Formula & Space group & System & Functional & Result \\
\hline
β-cristobalite SiO$_2$ & Fd$\bar{3}$m & -1% biaxial strain parallel to (110) & BKS (force field) & E(ε) − E(0) 2.870 meV/atom; average in-plane stress (tensile positive) -2.720 GPa \\
Ga3AlO6 & R3 & -1% biaxial strain in the (0001) plane & GFN1-xTB (tight binding) & E(ε) − E(0) 1.952 meV/atom; average in-plane stress (tensile positive) -3.094 GPa \\
orthorhombic In$_2$GaAsSb$_2$ & Imm2 & +0.75% [010] uniaxial strain & PBE & E(ε) − E(0) 0.348 meV/atom; axial stress under uniaxial loading (tensile positive) 0.481 GPa \\
tetragonal SnCSi$_6$ & P$\bar{4}$2m & +0.75% [001] uniaxial strain & LDA & E(ε) − E(0) 0.334 meV/atom; axial stress under uniaxial loading (tensile positive) 0.793 GPa \\
hexagonal BN & - & -3% biaxial strain in (0001), no Poisson relaxation & LDA & E(ε) − E(0) 62.79 meV/atom; average in-plane stress (tensile positive) -40.44 GPa \\
tetragonal intermetallic Cu$_3$Ag$_3$Sn$_2$ & P4mm & -3% biaxial strain parallel to (001) & MACE-MPA-0 (machine-learned potential) & E(ε) − E(0) 4.596 meV/atom; average in-plane stress (tensile positive) -1.282 GPa \\
orthorhombic intermetallic AuCuIn & Cmcm & +2% biaxial strain in (001), no Poisson relaxation & PET-MAD-S 1.6 (machine-learned potential) & E(ε) − E(0) 8.231 meV/atom; average in-plane stress (tensile positive) 3.680 GPa \\
WSSe & - & freestanding sheet, both in-plane lattice constants changed by +1.6% & PBEsol & E(ε) − E(0) 7.503 meV/atom; avg. in-plane σ$_{2D}$ (tension > 0) 2.530 N/m \\